Computed values

Task: estimate the DFT (PBEsol) result for a (110) film of LiNi2Si (about 10 Å thick).
Answer: lattice constant a 3.873 Å, lattice constant b 5.477 Å, mean distance to the nearest neighbour 2.333 Å and height between the outermost atoms 9.014 Å

Task: estimate the r2SCAN meta-GGA result for Ag3SbF12 (space group P-1).
Answer: lattice constant a 5.345 Å, lattice constant b 5.710 Å and lattice constant c 7.916 Å